Calculated properties

Task: estimate the GFN1-xTB (tight binding) result for B2NP [P3m1] (-1% uniaxial strain along [1-100]).
Answer: lowest zone-center optical phonon frequency (negative if imaginary) 266.9 cm⁻¹

Task: estimate the PET-OMat-S (machine-learned potential) result for VHfO4 [Pmn21].
Answer: lowest zone-center optical phonon frequency (negative if imaginary) 43.31 cm⁻¹

Q: What does LDA give for a sheet of BiInTe3?
A: The lowest zone-center optical phonon frequency (negative if imaginary) is 26.13 cm⁻¹.

Task: estimate the rev-vdW-DF2 result for PtMoTi2 [Fm-3m].
Answer: lowest zone-center optical phonon frequency (negative if imaginary) 182.3 cm⁻¹

Task: estimate the r2SCAN+D3(BJ)-ATM result for δ′-Al3Li [Pm-3m] ([001]–[110] shear strain: +2.25%).
Answer: lowest zone-center optical phonon frequency (negative if imaginary) 228.4 cm⁻¹

Q: What does PBEsol+D3 give for Cd2SSe [P-4m2] ([100] axis strained uniaxially by +2%)?
A: The lowest zone-center optical phonon frequency (negative if imaginary) is 41.81 cm⁻¹.

Task: estimate the GFN1-xTB (tight binding) result for Ga5In2As7 [R3m].
Answer: lowest zone-center optical phonon frequency (negative if imaginary) 19.21 cm⁻¹

Q: What does GFN1-xTB (tight binding) give for fluorite-type cobalt disilicide?
A: The lowest zone-center optical phonon frequency (negative if imaginary) is 308.2 cm⁻¹.